{"formula": "(111)-oriented CdF2 surface", "case": "top Cd atom (originally bonded to 7 F) carrying 1 Br (the surface has 1 F fewer), A = 1.50 nm² per surface cell", "xc": "r2SCAN+rVV10", "atoms-in-molecules (AIM) Bader charge of Cd [e]": 1.45, "outward movement of the Cd atom [Å]": 0.02, "smallest bond length linking the cadmium atom to the surface [Å]": 2.28, "number of unbroken bonds between the Cd atom and the surface": 6}